Computed values

tetragonal Cd5PoS4 (space group I-4m2)
functional: r2SCAN+rVV10
distance to the next valence band: 1.10 eV

Ag2Au2Zn7 (space group C2/m)
functional: r2SCAN
elastic constant (C44): 54.0 GPa
elastic constant (C55): 33.5 GPa
elastic constant (C66): 54.8 GPa
elastic constant (C15): -3.0 GPa
elastic constant (C25): -4.1 GPa
elastic constant (C35): -0.4 GPa

tetragonal ordered NaIn0.5Al0.5S2 (space group I-4)
functional: r2SCAN+rVV10
calculated band gap: 3.21 eV

Y5Pd4Au (space group P4/mmm)
functional: r2SCAN
interband ε2 (0.5 eV): 26
interband ε2 (0.75 eV): 9.8
interband ε2 (1 eV): 7.1
interband ε2 (1.25 eV): 10
interband ε2 (1.5 eV): 11
interband ε2 (2 eV): 6.1